Calculated properties

Task: estimate the PBEsol ΔSCF on r²SCAN+rVV10 geometries result for a C atom (bonded to H, 2 C and Ru; one of 4 alike) of intact adsorbed tricarbonyl(1,3-cyclohexadiene)ruthenium on Mo(110), with half a layer of O in threefold hollows (2×1) (coverage 0.89 per nm²) (remark: its lab check passed, but had no case like this; at best metastable, as a reacted form is lower).
Answer: Fermi-referenced C 1s XPS binding energy calibrated to a single measured peak 284.59 eV

Task: estimate the harmonic transition-state theory on rev-vdW-DF2 result for the elementary step TaI4* + * → TaI3* + I* on TaSi2(10-12) with Si termination (remark: this method missed its lab check on barriers; the surface itself rearranges).
Answer: log10 of the reverse reaction rate per site in s⁻¹ at unit coverages and 300 °C 7.9

Task: estimate the DFT-PBEsol result for the band of the skeletal bend at C bonded to As and three C (mixed with the C-C stretch of CH3 bonded to C; rock of CH3 bonded to C; the highest in wavenumber of 3 such; 2 modes per cell) at the reacting site after the step AsH2C(CH3)3(g) → AsHC(CH3)3* + H* (at two bonded surface atoms (bare Al and bare As)) on clean AlAs(110) (1.4 nm² cell) (remark: not checked against measurements; the product may have lower forms; rough, from few k-points).
Answer: in-plane IR intensity per cell (x + y) 6.9 km/mol

Q: What does DFT (LDA) give for a rutile TiO2 supercell (16 formula units) with 1 Be substituting for Ti and 2 F for O (lowest-energy config. found, stress = 0, SG P1, ideal rutile axes, a ≤ b) (remark: not checked against measurements; the rutile cell is partly reconstructed; the rutile cell can't hold a distortion that may lower it)?
A: The length of lattice vector a is 4.539 Å, the unit cell parameter b is 4.592 Å, the lattice parameter c is 2.915 Å, the cell volume per formula unit is 30.38 Å³ and the greatest deviation of any interaxial angle from 90° is 0.1 degrees.

Q: What does DFT (r2SCAN) give for H interstitial in amorphous In-Ga-Zn-O (In:Ga:Zn = 5:1:6) (+1 charge state, hydroxyl O coordinated to Zn (2.01 Å), In (2.17 Å) and Zn (2.32 Å), H 1.61 Å from its second-nearest O) (remark: a learned potential made the glass; this method's wavenumbers just missed their lab check)?
A: The harmonic vibrational frequency of the O-H stretch is 3160 cm^-1, the O–H bond length is 0.990 Å and the Bader charge on H is 0.61 e.

Task: estimate the detailed balance with unit sticking on optB88-vdW//rev-vdW-DF2 result for Ir(MeCp)(cod) adsorbed on Ir(111) (cod: 1,5-cyclooctadiene) (remark: the same calculation in rev-vdW-DF2 missed its lab check on binding energies).
Answer: log₁₀ of the desorption rate coefficient in s⁻¹ at 200 °C 3.3, log₁₀ of the desorption rate coefficient in s⁻¹ at 300 °C 5.9 and log₁₀ of the desorption rate coefficient in s⁻¹ at 400 °C 7.6

Q: What does LAK on r²SCAN geometries give for an O atom (bonded to 1 In, 1 Ga and 1 Zn; to 2 In, 1 Ga and 1 Zn without the defect; 2.84 Å from the defect) at an O vacancy (charge 0; the missing O was bonded to 3 In and 1 Zn; nearest metals Zn at 1.7 Å, In at 1.8 Å, In at 2.2 Å, In at 2.6 Å and Zn at 3.5 Å) in amorphous multicomponent oxide with In, Ga and Zn cations in a mole ratio of 2:1:1 (remark: such values missed their lab check; a learned potential made the glass)?
A: The oxygen-17 quadrupolar coupling C_Q is 4.37 MHz.

Task: estimate the LAK result for L12 ZrPt3 (Pm-3m) (r2SCAN structure).
Answer: ρ₀λ product (constant mean free path approximation) 64.3 ×10⁻¹⁶ Ω m²